Calculated properties

r2SCAN+rVV10 run on dried amorphous SiO2 substrate with exposed, strained silicon sites and 1.4 × 10¹⁴ free OH groups per cm², surface O atom (bonded to 2 Si, and to Mo of the adsorbate; 0.5 Å below the adsorbate-free surface's top heavy atom) beside intact adsorbed MoOCl4, surface coverage 0.69 nm⁻² (remark: one small patch, and a learned potential made the glass; the surface is metastable, as it has a lower form; at best metastable, as a reacted form is lower) finished: O-Si bond length (min) = 1.67 Å, largest bonded O–Si distance = 1.90 Å, distance from surface O to the bonded Mo atom of the adsorbate = 2.25 Å